Calculated properties

| Crystal | Space group | Case | experiment | Method | Result |
|---|---|---|---|---|---|
| bcc Na | - | I4̄3d before relaxation | density 0.97 g/cm³ (bcc) | PBEsol | mass per unit volume 1.076 g/cc |
| Ag₃Sn | P3̄m1, #164 | - | Ag3Sn (Cu3Ti type (oP8), Pmmn): density 9.93 g/cm³ | PBEsol | mass per unit volume 9.770 g/cc; mean nearest-neighbour distance 2.864 Å; unit cell dimension a 3.072 Å; c-axis length 9.197 Å; average Sn-site bond length (12 nearest neighbors) 3.029 Å |
| TaMoN2 | P-6m2 | - | - | PBEsol | mass per unit volume 12.31 g/cc; mean nearest-neighbour distance 2.191 Å; unit cell dimension a 2.891 Å; c-axis length 5.684 Å; average Ta-site bond length (6 nearest neighbors) 2.194 Å |
| α-Ca | - | - | density 1.55 g/cm³ (fc cubic, 293 K), a = 5.57 Å | PBEsol | mass per unit volume 1.641 g/cc; mean nearest-neighbour distance 3.857 Å; unit cell dimension a 5.454 Å; average Ca-site bond length (12 nearest neighbors) 3.857 Å |